Simulation summary

compound, case, theory, remark, result
N vacancy near the interface of Si3N4 deposited on the polar faces of GaN, "a-Si3N4/GaN(000-1) N-face, interface 2, 2.2 Å into the a-Si3N4, site bonded to 3 Si", hybrid DFT (HSE06), one site in one model; a metastable level; a nearby site is lower; a lower state of another sort isn't counted; its rebonding leaves an atom further out short of a bond; not converged with the cell's size; this method missed its lab check; includes rebonding, vertical charge transition level above the GaN VBM (charge +3 → +2) 3.57 eV; Franck-Condon shift in the final state of the +3 → +2 charge transition 1.86 eV; vertical charge transition level above the GaN VBM (charge +2 → +3) 0.07 eV; Franck-Condon shift in the final state of the +2 → +3 charge transition 1.64 eV; ΔQ = (Σ m_i ΔR_i²)^½ between charge states +3 and +2 3.6 amu^½ Å
"N_O substitutional defect near the SiO2/GaN interface, polar-face model", "a-SiO2/GaN(000-1) N-face, interface 2, 6.0 Å into the a-SiO2, site bonded to 2 Si", hybrid DFT (HSE06), one site in one model; this method missed its lab check, vertical charge transition level above the GaN VBM (charge 0 → -1) 3.85 eV; Franck-Condon shift in the final state of the 0 → -1 charge transition 1.01 eV; vertical charge transition level above the GaN VBM (charge -1 → 0) 1.56 eV; Franck-Condon shift in the final state of the -1 → 0 charge transition 1.28 eV; ΔQ = (Σ m_i ΔR_i²)^½ between charge states 0 and -1 2.0 amu^½ Å